| compound | space group | method | volume [Å³/atom] |
|---|---|---|---|
| CuGeP₂ | Cm, monoclinic | SevenNet-0 (machine-learned potential) | 19.4 |